PBE+U gives Ca2PdVO5 in P-1 a lattice constant a of 5.304 Å, a lattice constant b of 5.476 Å and a lattice constant c of 8.372 Å.

HSE03 gives NbO2 in I41/a (+1.5% biaxial strain in the (001) plane) a calculated smallest direct gap of 1.302 eV.